| Compound | Symmetry | Method | Remark | Result |
|---|---|---|---|---|
| Ag4PtSc5 | P4/mmm | PBEsol | without LO-TO splitting | highest-frequency Γ mode without LO–TO splitting 263 1/cm |
| CuNb6Ni | Pm-3 | SevenNet-l3i5 (machine-learned potential) | - | heat of formation 0.00 eV atom⁻¹ |